Calculated properties

Formula, Space group, Case, Functional, Remark, Result
Ti2GaN, "P6_3/mmc, No. 194", -, hybrid DFT (HSE06), doubtful: it includes the strain energy of another functional's geometry, formation energy per atom -1.31 eV per atom
Hf2VSnS8, "P2/m, No. 10", "2D sheet, 1L", HISS, -, largest single-site spin moment (m_max) 1.085 μB
Sc5Sb4Se, "Immm, No. 71", -, DFT (PBEsol), -, density of states N(E) averaged over approximately E_F ± 0.4 eV 0.301 states/eV per atom
Ni9Si2Sb, P4/mmm, "Co substituting for Ni (site 2 of 4), 11.1% Co", mBEEF, -, density of states N(E) averaged over approximately E_F ± 0.4 eV 0.666 states/eV per atom